Calculated properties

## TiAgF6 in P-1, +1% biaxial strain in the (001) plane
BLYP results
net moment: 0.12 μB per atom

## TaNb3Ti2C3 in P3m1, no. 156
OFR2 results
remark: doubtful: it includes the strain energy of another functional's geometry
energy of formation: -0.64 eV per atom

## Hf6VMoSi4 in C2/m, no. 12
r²SCAN results
volume: 17.3 Å³ per atom

## LuScZnIn in I4/mmm, -1.5% biaxial strain in the (110) plane
r²SCAN results
lowest optical phonon at the zone centre (negative if imaginary): 69.37 cm⁻¹